Formula	Symmetry	Case	Theory	Remark	Surface energy [J/m²]
Sc4S	R-3m	(10-11) surface, 8.8 Å film	r²SCAN	doubtful: the cells may differ in a second way, such as a distortion that only some of them made, so their differences needn't come from the stated change	0.97
SrMgLaIn(110) surface	F-43m	14.0 Å thick film	r²SCAN	-	0.65
Ni3Fe	P63/mmc	(0001) surface, 6.0 Å film	GGA-PBEsol	-	2.38
Li₂TeS₃(010) surface	P2₁/c	17.0 Å thick film	HSE06	doubtful: it includes the strain energy of another functional's geometry	0.33
Cd₂ZnTe₃(100) surface	C2	20.2 Å thick film	r²SCAN+D4	-	0.37
Sc₄InC₂S(11-20) surface	P-6m2	5.0 Å thick film	r²SCAN	-	1.70
SrCuO6I	P312	(11-20) surface, 10.3 Å film	HISS	doubtful: it includes the strain energy of another functional's geometry	0.92
MgPbSe2	R3m	(11-20) surface, 10.0 Å film	mBEEF	doubtful: it includes the strain energy of another functional's geometry	0.24
Hf₃RhCu₂(110) surface	P4/mmm	9.2 Å thick film	HSE12	doubtful: it includes the strain energy of another functional's geometry	1.75
B5P2AsSb2	C2	(100) surface, 3.8 Å film	HSE06	doubtful: it includes the strain energy of another functional's geometry	1.70
Ga3Al2N2As3	R3m	(11-20) surface, 3.7 Å film	HSE06	doubtful: it includes the strain energy of another functional's geometry	0.07
InAlPSb(010) surface	P2₁/m	9.9 Å thick film	LDA	doubtful: it includes the strain energy of another functional's geometry	0.52
Ca₃Ag₃AsSb₂(10-10) surface	P-62m	12.7 Å thick film	GGA-PBEsol	-	0.89
RbK₂PtO₄(100) surface	I-4m2	15.8 Å thick film	r²SCAN+D3(BJ)-ATM	doubtful: it includes the strain energy of another functional's geometry	0.67
AsTe₂(11-20) surface	P-3m1	14.5 Å thick film	GGA-PBEsol	-	0.35
Co₂Ga₂Ge(10-10) surface	P-3m1	6.8 Å thick film	HISS+SOC	doubtful: it includes the strain energy of another functional's geometry	1.94